{"compound": "(101)-oriented GaAuLa surface", "space_group": "Imm2", "system": "terminated by half a plane of Au, with La beneath", "method": "DFT (r2SCAN)", "work function [eV]": 3.55}
{"compound": "CoGa5", "space_group": "I4/mcm", "system": "(001) surface, ending in half a plane of Ga over 2 Ga", "method": "DFT (r2SCAN)", "work function [eV]": 4.32}
{"compound": "Ce4Tm11S22", "space_group": "C2/m", "system": "(100) surface, ending in S over Tm and S", "method": "DFT (r2SCAN)", "work function [eV]": 4.30}
{"compound": "(001)-oriented NiTi4C2 surface", "space_group": "Cmcm", "system": "TiNi-terminated, with Ti beneath", "method": "DFT (r2SCAN)", "work function [eV]": 4.21}
{"compound": "(103)-oriented Cu2YGe2 surface", "space_group": "I4/mmm", "system": "Cu-terminated, with Ge beneath", "method": "DFT (r2SCAN)", "work function [eV]": 4.13}
{"compound": "(101)-oriented Zn2AgSc3 surface", "space_group": "P4/mmm", "system": "ScZn-terminated, with ScAg beneath", "method": "DFT (r2SCAN)", "work function [eV]": 3.53}
{"compound": "(0001)-oriented Sn2Ti6P surface", "space_group": "P-62m", "system": "Ti3P-terminated, with Ti3Sn2 beneath", "method": "DFT (r2SCAN)", "work function [eV]": 2.71}
{"compound": "(100)-oriented ZnAu2AgMg2Sc2 surface", "space_group": "P-4m2", "system": "ScMgAuZn-terminated, with ScMgAgAu beneath", "method": "DFT (r2SCAN)", "work function [eV]": 3.82}
{"compound": "(20-1)-oriented Ga4Cu2Sr3 surface", "space_group": "C2/m", "system": "terminated by half a plane of Sr, with Cu beneath", "method": "DFT (r2SCAN)", "work function [eV]": 3.05}
{"compound": "(100)-oriented MgCu2-type Al2Tm surface", "system": "terminated by half a plane of Al, with Tm beneath", "method": "DFT (r2SCAN)", "work function [eV]": 3.72}
{"compound": "(101)-oriented Co4Nb4Si7 surface", "space_group": "I4/mmm", "system": "terminated by Si (out of NbSi3), with Si beneath", "method": "DFT (r2SCAN)", "work function [eV]": 4.55}
{"compound": "(001)-oriented Zn3Pt4Mn surface", "space_group": "I4/mmm", "system": "terminated by half a plane of Zn, with 2 Pt beneath", "method": "DFT (r2SCAN)", "work function [eV]": 4.16}
{"compound": "(0001)-oriented Bi8Se3 surface", "space_group": "R-3m", "system": "Bi-terminated, with Bi, Bi, Bi and Se beneath", "method": "r²SCAN+rVV10", "work function [eV]": 4.24}
{"compound": "(0001)-oriented Al2GaC surface", "space_group": "P6_3/mmc", "system": "Ga-terminated, with Al beneath", "method": "DFT (r2SCAN)", "work function [eV]": 4.77}
{"compound": "(0001)-oriented Ni15Ca5B4 surface", "space_group": "P6_3/mmc", "system": "terminated by half a plane of Ni, with Ca, 3 Ni, 2 B, Ca, 3 Ni, CaNi2, 3 Ni, Ca, 2 B, 3 Ni, Ca, Ni, Ca, 3 Ni and 2 B beneath", "method": "DFT (r2SCAN)", "work function [eV]": 2.63}
{"compound": "Zr3PdPt2In2Ga", "space_group": "Amm2", "system": "(010) surface, ending in half a plane of ZrPdGa over In", "method": "DFT (r2SCAN)", "work function [eV]": 4.14}